First-principles data

rhombohedral CdAlBiTe (space group R3m) | r2SCAN+rVV10 (remark: with spin-orbit coupling) | signed distance to the hull of all other phases (positive above): 31 meV/atom
triclinic Li<sub>16</sub>Tl<sub>15</sub>AgZn<sub>16</sub>S<sub>32</sub> (space group P1) | r2SCANh (remark: with spin-orbit coupling) | signed distance to the hull of all other phases (positive above): 57 meV/atom